La2Pt3AuSi4 in P-4m2
functional: r2SCAN+rVV10
electronic DOS in a window of about ±0.4 eV centered on the Fermi energy: 0.406 states/eV per atom

SrSiAs₂, film, in (110) orientation,, thickness ≈ 10 Å, indices referred to the ordered cell
functional: HSE06
computed smallest direct gap: 1.903 eV

GaS in R3̄m, No. 166, Al dopant on a S site, 1/26 substitution
functional: LDA
remark: doubtful: it includes the strain energy of another functional's geometry
ΔE_sub: 4.11 eV

VTa₃O₁₀ in P1, No. 1
functional: CHGNet 0.3.0 (machine-learned potential)
V/N: 12.1 Å^3/atom